Q: What does r²SCAN+rVV10 give for the reaction O-[C3H9Si]* + ZnEt2 → O-ZnEt* + [C3H9Si]Et (ZnEt2 = diethylzinc) at a full inhibitor layer of (dimethylamino)trimethylsilane (bound by SiMe3(NMe2) + H* → SiC3H9* + C2H7N; 2.8 per nm²), less one molecule per cell, on a-SiO2 (4.1 OH/nm²) (1.45 nm² surface unit cell) (remark: one patch of a glass that a learned potential made; the slab has a lower form)?
A: The Bader charge on the reacting O atom in the transition state is -1.62 e, the Bader charge on the reacting Si atom in the transition state is 2.89 e, the Bader charge on the reacting Zn atom in the transition state is 1.01 e and the Bader charge on the reacting C atom in the transition state is -0.53 e.

Task: estimate the DLPNO-CCSD(T)/CBS//B3LYP-D4 plus ωB97M-V/SMD solvation with no outer waters and a literature proton hydration energy result for the proton dissociation step [Ir(H2O)6]^3+ <=> [Ir(OH)(H2O)5]^2+ + H^+ in water (remark: the same calculation in ωB97M-V/SMD missed its lab check; the method's mean absolute error on like measurements is 4.4 log units).
Answer: pK_a at 25 °C -3.0